Calculated properties

the gas-phase protolysis CoCp(CO)2 + N2H4 → Co(NH2NH)(CO)2 + CpH was studied in PW6B95-D3(BJ)//ωB97X-D3(BJ) (remark: the same calculation in ωB97M-V missed its lab check on activation energies), where its singlet TS enthalpy relative to isolated reactants (T = 298 K) equals 154.6 kJ mol⁻¹.
the vapor-phase conversion of NbCl$_5$ and Si$_2$H$_6$ into NbHCl$_4$ and SiH$_3$SiH$_2$Cl by exchange of ligands was studied in PW6B95-D3(BJ)//ωB97X-D3(BJ) (remark: not checked against measurements), where its singlet TS enthalpy relative to isolated reactants (T = 298 K) equals 60.2 kJ mol⁻¹.